Computed values

formula; space group; case; theory; remark; result
Mo2IrCo; P4/mmm; -; BEEF-vdW; -; density of states N(E) averaged over approximately EF ± 0.4 eV 0.806 states/eV per atom
ReAgF6; R-3; technetium replacing rhenium (Tc_Re), substitution level 1/4; DFT (PBEsol); doubtful: two programs disagree under PBEsol; "density of states N(E) averaged over approximately EF ± 0.4 eV 0.493 states/eV per atom; DOS spin polarization near EF 99.54 %; total magnetic moment per cell 8 μB; largest atomic spin magnetic moment 1.598 μB"
SrLa2InN; P2/m; germanium replacing indium (Ge_In), substitution level 1/6; DFT (PBEsol); -; density of states N(E) averaged over approximately EF ± 0.4 eV 0.558 states/eV per atom
Mo5Sb4; I4/m; lead replacing antimony (Pb_Sb), substitution level 1/12; DFT (r2SCAN); -; density of states N(E) averaged over approximately EF ± 0.4 eV 0.568 states/eV per atom
Mg9LaY2; C2/m; neutral magnesium-site vacancy (V_Mg) (site 2 of 3), 36 atoms per supercell; HSEsol; -; density of states N(E) averaged over approximately EF ± 0.4 eV 0.721 states/eV per atom
cubic perovskite BaNbO3; Pm-3m; -; HSE12s; -; density of states N(E) averaged over approximately EF ± 0.4 eV 0.218 states/eV per atom
HfPd2In; P4/mmm; -; BEEF-vdW; -; density of states N(E) averaged over approximately EF ± 0.4 eV 0.508 states/eV per atom
Fr2AgTlI6; Fm-3m; tin replacing thallium (Sn_Tl), substitution level 1/4; SCAN+rVV10; doubtful; density of states N(E) averaged over approximately EF ± 0.4 eV 0.270 states/eV per atom
ZrCo6Si6; P6/mmm; -; DFT (LDA); doubtful: the average over energy may be far from the value at the Fermi level itself, and can even change the other way; density of states N(E) averaged over approximately EF ± 0.4 eV 0.645 states/eV per atom
La2ScPt4Al3; C222; Hg substituting for Al (4-fold site), 1 in 9; hybrid DFT (HSE06); -; density of states N(E) averaged over approximately EF ± 0.4 eV 0.569 states/eV per atom
ordered Ta0.5Nb0.5WCo4; P3m1; iron replacing cobalt (Fe_Co) (site 2 of 4), substitution level 1/24; DFT (r2SCAN); -; "density of states N(E) averaged over approximately EF ± 0.4 eV 1.046 states/eV per atom; DOS spin polarization near EF -33.16 %; total magnetic moment per cell 43.87 μB; largest atomic spin magnetic moment 2.721 μB"
B2 W0.5Mo0.5; -; -; r2SCAN+SOC; -; density of states N(E) averaged over approximately EF ± 0.4 eV 0.506 states/eV per atom
CuAl2O4; Fd-3m; -; optB88-vdW; -; "density of states N(E) averaged over approximately EF ± 0.4 eV 0.499 states/eV per atom; DOS spin polarization near EF -63.36 %; largest atomic spin magnetic moment 0.615 μB"
TiRh2; Pnma; -; r2SCAN+SOC; -; density of states N(E) averaged over approximately EF ± 0.4 eV 0.565 states/eV per atom
AuInSn; F-43m; neutral indium on the gold site (In_Au), 24 atoms per supercell; WC; doubtful; density of states N(E) averaged over approximately EF ± 0.4 eV 0.366 states/eV per atom
Pt3Au; R-3m; neutral interstitial boron atom (B_i), 36 atoms per supercell; DFT (PBEsol); doubtful: it relaxed to a cell whose proportions differ from the given one's by over 8%; density of states N(E) averaged over approximately EF ± 0.4 eV 1.060 states/eV per atom
Hf2TiSiGe; Cm; -; LAK; -; density of states N(E) averaged over approximately EF ± 0.4 eV 0.557 states/eV per atom
Ti2Ir2In; P4/mbm; neutral indium on the titanium site (In_Ti), 30 atoms per supercell; TM; -; density of states N(E) averaged over approximately EF ± 0.4 eV 0.614 states/eV per atom
Al2C; P63/mmc; lead replacing aluminum (Pb_Al), substitution level 1/36; r2SCAN+SOC; -; density of states N(E) averaged over approximately EF ± 0.4 eV 0.111 states/eV per atom
fcc palladium; -; substitutional rhenium atom (Re_Pd), 3.7% Re doping; DFT (PBEsol); -; density of states N(E) averaged over approximately EF ± 0.4 eV 1.492 states/eV per atom
CaMgSn6; P4/mmm; tantalum replacing calcium (Ta_Ca), substitution level 1/4; DFT (LDA); -; density of states N(E) averaged over approximately EF ± 0.4 eV 0.474 states/eV per atom
Pt5GaP; P4/mmm; silver replacing gallium (Ag_Ga), substitution level 1/4; r2SCAN+SOC; -; density of states N(E) averaged over approximately EF ± 0.4 eV 0.333 states/eV per atom
ordered Hf0.5Zr0.5SeTe; P3m1; neutral tellurium on the selenium site (Te_Se) (site 2 of 4), 48 atoms per supercell; HSE06+D3(BJ); -; density of states N(E) averaged over approximately EF ± 0.4 eV 0.132 states/eV per atom
NbW3Se7Te; P3m1; -; HSE06+D3(BJ); -; density of states N(E) averaged over approximately EF ± 0.4 eV 0.221 states/eV per atom
Y2HfP3; I4/mmm; -; HSE12s; -; density of states N(E) averaged over approximately EF ± 0.4 eV 0.232 states/eV per atom
Ba3CaSn2O9; P-3m1; neutral barium-site vacancy (V_Ba) (site 1 of 2), 30 atoms per supercell; r2SCAN+D3(BJ); -; density of states N(E) averaged over approximately EF ± 0.4 eV 0.943 states/eV per atom
RhCo6Pt; P4/mmm; -; DFT (PBEsol); -; "density of states N(E) averaged over approximately EF ± 0.4 eV 1.303 states/eV per atom; DOS spin polarization near EF -40.94 %; largest atomic spin magnetic moment 1.688 μB"
La2Rh3AuGa4; P-4m2; neutral La vacancy, 30-atom cell; DFT (r2SCAN); -; density of states N(E) averaged over approximately EF ± 0.4 eV 0.637 states/eV per atom
Ca6MgGa; I4/mmm; neutral Mg vacancy, 32-atom cell; BEEF-vdW; -; density of states N(E) averaged over approximately EF ± 0.4 eV 0.950 states/eV per atom
LaPdAl11; P-1; neutral aluminum-site vacancy (V_Al) (next to 9 Al, 2 La and 1 Pd), 26 atoms per supercell; r2SCAN+rVV10; -; density of states N(E) averaged over approximately EF ± 0.4 eV 0.409 states/eV per atom
Hf3AuN; R-3m; phosphorus replacing nitrogen (P_N), substitution level 1/7; DFT (PBEsol); -; density of states N(E) averaged over approximately EF ± 0.4 eV 0.554 states/eV per atom
PdAu3Al; C2/m; neutral palladium-site vacancy (V_Pd), 30 atoms per supercell; hybrid DFT (HSE06); -; density of states N(E) averaged over approximately EF ± 0.4 eV 0.260 states/eV per atom